{"compound": "3-layer stack of InSe in AbbA BccB AbbA stacking", "system": "stacking listed bottom to top, anions in uppercase", "method": "DFT (LDA)", "remark": "not checked against measurements", "fixed lattice constant (a = a_monolayer) [Å]": 3.951, "electrostatic potential difference (vacuum above minus vacuum below) [mV]": 0.0, "2D polarization Pz (+z upward, normal to the layers) [pC/m]": 0.000}
{"compound": "one Bi atom on free-standing pristine monolayer GaS", "system": "at the transition state for passing through", "method": "r2SCAN+rVV10", "d⊥ from the sheet mid-plane [Å]": 0.12, "QTAIM charge of Bi [e]": 0.14, "μ_Bi (Hirshfeld) [μ_B]": 0.17, "total spin magnetic moment [μ_B]": 1, "shortest Bi-S distance [Å]": 2.68, "shortest Bi-Ga distance [Å]": 2.71}
{"compound": "gaseous Rh(hfac)(CO)", "system": "name: carbonyl(hexafluoroacetylacetonato)rhodium", "method": "binary-encounter-Bethe (BEB) theory on Hartree-Fock orbitals with an ωB97M-V threshold", "remark": "not checked against measurements; Hartree-Fock's electronic state may differ from DFT's", "electron-impact TICS at 70 eV [Å²]": 21.7, "electron-impact TICS at 100 eV [Å²]": 22.9, "electron-impact TICS at 200 eV [Å²]": 20.5, "electron-impact TICS at 500 eV [Å²]": 13.3, "electron-impact TICS at 1000 eV [Å²]": 8.41}
{"compound": "N2H4 adsorption complex on Si0.5Ge0.5(100)-(2x1) at an hydrogen coverage of one atom per dimer atom", "system": "adsorbed as the whole molecule, 0.82 per square nanometre", "method": "r2SCAN+rVV10", "remark": "one random arrangement of the alloy", "adsorbate charge state from Bader charge analysis (net charge, electron gain negative) [e]": 0.00, "change in vacuum level on adsorption [eV]": -0.18}
{"compound": "non-crystalline Ga2O3", "system": "O atom (bonded to 3 Ga; 3.45 Å from the defect) at an O vacancy holding two H (charge +2; as one H on metal and a hydroxyl; the missing O was bonded to 3 Ga; nearest metals Ga at 1.8 Å, Ga at 1.9 Å, Ga at 2.2 Å, Ga at 2.8 Å and Ga at 2.9 Å)", "method": "HSE06 on r2SCAN geometries", "remark": "such values missed their lab check; a learned potential made the glass", "¹⁷O quadrupolar coupling constant C_Q [MHz]": 6.08}
{"compound": "gas-phase reaction Sc(acac)3 → Sc(acac)2(CH3) + CH3C(O)CHCO", "system": "acac: acetylacetonate", "method": "PBE0-D3(BJ)", "remark": "not checked against measurements", "reaction enthalpy at 298 K [kJ mol⁻¹]": 354.6, "ΔS_rxn (298 K, 1 bar) [J/(mol K)]": 230}
{"compound": "hydroxylated MgO(111) substrate with 13.1 × 10¹⁴ bridging OH groups/cm²", "system": "Hf atom (in C6H18HfN3; bonded to 3 N, and to 3 O of the surface) of the adsorbed product of the step O-H* + Hf(NMe2)4 → O-Hf(NMe2)3* + HNMe2, adsorption density 1.09 nm⁻²", "method": "r2SCAN+rVV10", "remark": "the product may have lower forms", "Hf-N bond length (min) [Å]": 2.11, "largest bonded Hf–N distance [Å]": 2.14, "closest Hf–O contact distance to the surface [Å]": 1.99, "max. Hf-O bond length (adsorbate-substrate) [Å]": 2.36, "height relative to the topmost heavy atom of the surface before adsorption [Å]": 1.7}
{"compound": "monoclinic hafnium oxide", "space_group": "P21/c", "system": "molybdenum interstitial, spin magnetic moments of 0 and 1 μB in charge states 0 and -1, respectively, metastable in charge state 0", "method": "hybrid DFT (HSE06)", "remark": "a lower electronic state was found; such values missed their lab check", "relaxation energy in charge state 0, from the equilibrium geometry of charge state -1 [eV]": 1.06, "Huang–Rhys factor in charge state 0, starting from the geometry of charge state -1": 35, "effective phonon energy at charge 0, 0/-1 configuration coordinate [meV]": 24, "relaxation energy in charge state -1, from the equilibrium geometry of charge state 0 [eV]": 1.20, "Huang–Rhys factor in charge state -1, starting from the geometry of charge state 0": 48, "effective phonon energy at charge -1, 0/-1 configuration coordinate [meV]": 20}
{"compound": "substitutional Cl at the Si site 3.3 Å below the Ni/Si-terminated NiSi(010) surface", "system": "indices refer to a cell with b < a < c", "method": "RPBE on rescaled rev-vdW-DF2 geometries", "remark": "the same calculation in rev-vdW-DF2 missed its lab check on pure metals", "substitution energy ΔE_sub (Cl source: HCl gas minus 0.5 H2, Si sink: solid Si) [eV]": 3.57, "E_segr from a like site at 5.0 Å depth to this site (negative if exothermic) [eV]": 0.00}
{"compound": "adsorbate-free (111) surface of CoSi2 with Si/Co/Si as its top three atomic layers", "system": "F atom (bonded to Si of the surface) of reacted hexafluorobutadiene (split into C4F5 (on Co and Si) and F (on Si)), adsorption density 0.91 nm⁻²", "method": "PBEsol ΔSCF on r2SCAN+rVV10 geometries", "remark": "its lab check passed, but had no case like this; other products may be lower", "F 1s binding energy (referenced to the Fermi level, calibrated to one measured line) [eV]": 684.57}
{"compound": "an isolated pair of neutral Si and Sb atoms", "system": "lowest electronic state found", "method": "scalar-relativistic r2SCAN", "HOMO level at 0.25 Å separation [eV]": -4.94, "HOMO level at 0.3 Å separation [eV]": -6.79, "HOMO level at 0.35 Å separation [eV]": -2.55, "HOMO level at 0.45 Å separation [eV]": -1.96, "HOMO level at 0.5 Å separation [eV]": -2.23, "HOMO level at 0.6 Å separation [eV]": -2.99}
{"compound": "the reaction CH2NH2* → CHNH2* + H* on Si-terminated HfSi(210) (axes b < c < a)", "method": "optB88-vdW//rev-vdW-DF2", "remark": "not checked against measurements", "reaction energy E_rxn, non-interacting separate adsorbates [eV]": -0.17}
{"compound": "SiBr3CH3* → SiBr3* + CH3* on the Si-terminated C49-TiSi2(021) surface (a < c < b)", "method": "rev-vdW-DF2", "remark": "this method missed its lab check", "reaction barrier measured from the adsorbed reactant [eV]": 1.64, "Ea,app (from the gas-phase reactant) [eV]": 1.19}
{"compound": "adsorbed Al(CH3)3 on NiAl(110) (mixed Al/Ni termination, CH2CHCH2 precoverage 3.2 nm⁻²)", "system": "0.94 nm² surface supercell", "method": "r2SCAN+rVV10//rev-vdW-DF2", "remark": "the same calculation in rev-vdW-DF2 missed its lab check on clean surfaces; it binds differently on the clean surface", "adsorption energy penalty vs. the clean surface (positive = weaker binding) [eV]": 0.26}
{"compound": "(2×1) Si(001) with H termination everywhere else", "system": "band of the antisymmetric Si-H stretch of SiH2 bonded to Ge and Si (one mode per cell) at the reacting site after the step Si2H6(g) → Si2H5* + H* (at the two atoms of one dimer (bare Si and bare Ge)), 2.4 nm² supercell", "method": "DFT (PBEsol)", "remark": "not checked against measurements; the product may have lower forms", "IR band intensity per simulation cell (electric field along the surface normal) [km/mol]": 3.8}
{"compound": "amorphous SiCN:H with a hydrogen content of 39 at.% (simulation cell Si36N22C28H54)", "system": "reaction Si-C + HF → Si-F + H-C of one molecule with one Si-C bond, at one 1.92 Å Si–C linkage selected for a low-energy saddle point, target Si bonded to 2 N and 2 C, leaving C to 1 H and 3 Si, with Si–C–X angles of 93°, 102° and 146°", "method": "transition-state theory on r2SCAN+rVV10", "remark": "not checked against measurements; the glass is a bond-switching model; may be several orders of magnitude too high; no tunnelling or back reaction", "log10 of the reaction rate constant k in s⁻¹ at 25 °C, starting from the molecular precursor state beside the bond": 4.3, "log10 of the reaction rate per bond in s⁻¹ at 25 °C, in equilibrium with the gas at 1 bar": 3.6}